Calculated properties

| crystal | system | theory | remark | ⁷¹Ga quadrupole coupling constant (C_Q) [MHz] | EFG tensor asymmetry |
|---|---|---|---|---|---|
| In-Ga-O in the amorphous phase (In:Ga at. ratio 1:5) | Ga atom (bonded to 5 O; 3.91 Å from the defect) at an O vacancy with one H 2.8 Å away (charge -1; as H on metal; the missing O was bonded to 3 Ga; the metals nearest to the vacant site are Ga at 1.5 Å, Ga at 1.7 Å, Ga at 2.2 Å, Ga at 3.2 Å and Ga at 3.3 Å) | r2SCAN | such values missed their lab check; a learned potential made the glass; metals trap two of the electrons, and in HSE06 such forms are almost never as stable as charge +1 | 9.0 | 0.57 |